Simulation summary

BiSb5SeTe8 (Cm, No. 8), two-dimensional crystal, number of layers: 2
functional: HSEsol
calculated minimum direct band gap: 0.754 eV

Pb5S2Se2Te (Cm, No. 8), tin incorporated on the lead sublattice (Sn_Pb) (next to 3 S and 3 Se), 1/15 substitution
functional: DFT-r2SCAN
remark: doubtful: the cells may differ in a second way, such as a distortion that only some of them made, so their differences needn't come from the stated change
calculated max. energy gap near EF: 0.713 eV
calculated electronic gap between occupied and empty levels: 0.713 eV

Ru5Rh3Pt2 (P3m1, No. 156)
functional: HISS
DOS within ~0.4 eV of EF: 0.793 states/eV per atom

Pt4AuCu (P4/mmm, No. 123), neutral vacant gold site (Va_Au), 24-atom supercell
functional: DFT-HSE06
DOS within ~0.4 eV of EF: 0.797 states/eV per atom

CoPdAu2In (P3m1), neutral In vacancy, 30-atom cell
functional: vdW-DF-C09
DOS within ~0.4 eV of EF: 1.081 states/eV per atom
near-EF spin polarization: 2.02 %
cell spin magnetic moment: 0.230 μ_B
highest spin magnetic moment among all atomic sites: 1.874 μ_B

Nb2MoSe2Te4 (P3m1), Bi substituting for Te (site 3 of 4), 1 in 16
functional: OFR2
remark: doubtful: the cells may differ in a second way, such as a distortion that only some of them made, so their differences needn't come from the stated change
DOS within ~0.4 eV of EF: 0.604 states/eV per atom

Mg6AgAl (100) (I4/mmm, No. 139), d_slab = 11.2 Å
functional: HSEsol
calculated band gap Eg: 0.0 eV

SrTa4O11 (P6322)
functional: r²SCAN-L
calculated max. energy gap near EF: 3.758 eV
calculated electronic gap between occupied and empty levels: 3.758 eV

BaPtPdAl2 (Cmme)
functional: MACE-MPA-0 (machine-learned potential)
remark: without LO-TO splitting
highest Γ-point phonon frequency: 258 cm⁻¹

Si3GeC4 (Amm2)
functional: DFT-PBEsol
cell volume per atom: 11 Å³ per atom

Np2Pt2In (P4/mbm, No. 127)
functional: TM
remark: not the ground state
DOS within ~0.4 eV of EF: 1.501 states/eV per atom
near-EF spin polarization: 58.24 %
highest spin magnetic moment among all atomic sites: 3.513 μ_B

Sc4NiCu2Ga (R-3m, No. 166)
functional: PET-OMat-S (machine-learned potential)
lowest zone-centre optic mode frequency (negative when imaginary): 60.34 cm⁻¹